| Formula | System | Method | Remark | Segregation energy from the same sort of site in bulk NiSi (negative if bound) at the most stable site [eV] |
|---|---|---|---|---|
| S on the Ni site at the (011) twin boundary in MnP-type NiSi | 1.51 solute atoms per nm² | RPBE | not checked against measurements | -0.25 |